Calculations on Ni8PdAuSn2 (space group P-1) (at 7.5 GPa) with DFT (r2SCAN) yield a maximum first-shell Au–neighbour separation r_max of 2.712 angstrom and a ΔV/V0 of -3.593 %. Calculations on EuAu (space group Cmcm) (+0.8% biaxial strain parallel to (001)) with DFT (PBEsol) yield a maximum first-shell Au–neighbour separation r_max of 3.193 angstrom and a perpendicular strain ε⊥ along the (001) normal of -0.896 %. Calculations on AuAgBr5 (space group C2/m) (+1.6% biaxial strain parallel to (100)) with r²SCAN+D3(BJ) yield a maximum first-shell Au–neighbour separation r_max of 2.450 angstrom and a perpendicular strain ε⊥ along the (100) normal of -1.238 %. With DFT (r2SCAN), we obtain for Mg8Cu5AuGe2 (space group C2/m) (at 2 GPa) a maximum first-shell Au–neighbour separation r_max of 2.746 angstrom and a ΔV/V0 of -2.525 %. With DFT (r2SCAN), we obtain for PtAuAg10 (space group Cm) (under uniaxial strain of -0.8% in the [010] direction) a maximum first-shell Au–neighbour separation r_max of 2.902 angstrom and an average transverse strain of 0.245 %. With DFT (r2SCAN), we obtain for Ni4AuIn (space group C2/m) (pressurized to 5 GPa) a maximum first-shell Au–neighbour separation r_max of 2.720 angstrom and a ΔV/V0 of -2.598 %. With DFT (r2SCAN), we obtain for CoPdAu2Sn4 (space group C2/m) (-0.8% biaxial strain parallel to (100)) a maximum first-shell Au–neighbour separation r_max of 2.913 angstrom and a perpendicular strain ε⊥ along the (100) normal of 0.642 %. With hybrid DFT (HSE06), we obtain for AuBiTe (space group C2/c) (+0.8% biaxial strain parallel to (001)) a maximum first-shell Au–neighbour separation r_max of 3.398 angstrom and a perpendicular strain ε⊥ along the (001) normal of -0.225 %. With DFT (PBEsol), we obtain for Ti3Ag3Au (space group Cmmm) (-1.6% biaxial strain parallel to (010)) a maximum first-shell Au–neighbour separation r_max of 3.262 angstrom and a perpendicular strain ε⊥ along the (010) normal of 2.063 %. Calculations on ordered Mg1.5Zn0.5Au (space group Cmmm) (under uniaxial strain of -1% in the [010] direction) with DFT (r2SCAN) yield a maximum first-shell Au–neighbour separation r_max of 3.455 angstrom and an average transverse strain of 0.280 %. Calculations on AuPTe (space group Cm) (+1.2% uniaxial strain along [010]) with DFT (PBEsol) yield a maximum first-shell Au–neighbour separation r_max of 3.120 angstrom and an average transverse strain of -0.464 %. Calculations on Au2In3Sb2 (space group Fmm2) (pressurized to 6 GPa) with DFT (PBEsol) yield a maximum first-shell Au–neighbour separation r_max of 3.237 angstrom and a ΔV/V0 of -7.449 %. Calculations on Au7Ag2In2 (space group C2/m) (under uniaxial strain of -0.5% in the [001] direction) with DFT (r2SCAN) yield a maximum first-shell Au–neighbour separation r_max of 3.290 angstrom. With DFT (PBEsol), we obtain for CrAu5 (space group C2/m) (under uniaxial strain of +2% in the [001] direction) a maximum first-shell Au–neighbour separation r_max of 2.906 angstrom and an average transverse strain of -0.708 %. Calculations on AuCu5 (space group Pmmn) with DFT (r2SCAN) yield a maximum first-shell Au–neighbour separation r_max of 2.648 angstrom. Calculations on C8H20AuF6N4P (space group C2/m) (pressurized to 1 GPa) with HSE06+D3 yield a maximum first-shell Au–neighbour separation r_max of 2.047 angstrom and a ΔV/V0 of -5.926 %. With r²SCAN+D3(BJ), we obtain for AgAuS2 (space group C2/m) (+2.25% biaxial strain parallel to (010)) a maximum first-shell Au–neighbour separation r_max of 2.370 angstrom and a perpendicular strain ε⊥ along the (010) normal of -1.012 %. Calculations on Ca2Au2Ga3Al (space group Cm) (at 8 GPa) with DFT (r2SCAN) yield a maximum first-shell Au–neighbour separation r_max of 3.049 angstrom and a ΔV/V0 of -8.102 %. Calculations on La2Ni2Au (space group Cmmm) with DFT (r2SCAN) yield a maximum first-shell Au–neighbour separation r_max of 2.764 angstrom. With DFT (PBEsol), we obtain for AuSn4InSb4 (space group P2) (at 1.5 GPa) a maximum first-shell Au–neighbour separation r_max of 2.914 angstrom and a ΔV/V0 of -2.375 %. Calculations on gold(III) chloride (space group P2_1/c) with r²SCAN+D3(BJ) yield a maximum first-shell Au–neighbour separation r_max of 2.356 angstrom. With DFT (PBEsol), we obtain for MnAu2Ag6 (space group P-1) (under uniaxial strain of -1% in the [100] direction) a maximum first-shell Au–neighbour separation r_max of 2.963 angstrom and an average transverse strain of 0.422 %. With DFT (r2SCAN), we obtain for ordered Hf0.5Ti0.5Au4Zn3 (space group Cmmm) (under uniaxial strain of +1.2% in the [100] direction) a maximum first-shell Au–neighbour separation r_max of 3.345 angstrom and an average transverse strain of -0.511 %. Calculations on TiAu6Sn (space group C2/m) (+1.5% biaxial strain parallel to (001)) with DFT (r2SCAN) yield a maximum first-shell Au–neighbour separation r_max of 3.103 angstrom and a perpendicular strain ε⊥ along the (001) normal of -2.516 %.